{"formula": "Mg₂MnHgTe₄", "sg": "P3m1, No. 156", "xc": "r2SCAN+rVV10", "remark": "not the ground state", "ΔEf [eV per atom]": -0.68}
{"formula": "ordered Ti₀.₂₅Hf₀.₂₅Zr₀.₅", "sg": "Cmmm, No. 65", "xc": "HSE06", "remark": "doubtful: it includes the strain energy of another functional's geometry", "ΔEf [eV per atom]": 0.17}